DFT results

Crystal  Symmetry  Case  Theory  Result
Sc3O  R-3c  -  r2SCAN+rVV10  theoretical E_g 0.00 eV
AuMnNi4  P-1  fixed MnPd4Au cell  DFT-PBEsol  net magnetization 0.20 μ_B/atom
Hg2S4Se3Zn5  R3m  -  PET-OMAD-S (machine-learned potential)  E_form -0.56 eV per atom
F6K2LaNa  P4/mcc  -  DFT-HSE06  volume per atom 18.4 Å³ per atom